YAg in Pm-3m, r2SCAN structure by PBEsol + Boltzmann transport with a constant relaxation time (remark: the same calculation in r2SCAN missed its lab check on Hall coefficients for a constant mean free path) -> normal Hall coefficient at 295 K (low field, negative for n-type conduction) 1.48 ×10⁻¹⁰ m³/C
gaseous BCpCl2, name: dichloro(cyclopentadienyl)borane by ωB97X-D3(BJ) -> Hirshfeld charge q(B) 0.17 e, Hirshfeld (stockholder) charge of coordinated cyclopentadienyl -0.03 e, Hirshfeld charge q(Cl) per atom -0.08 e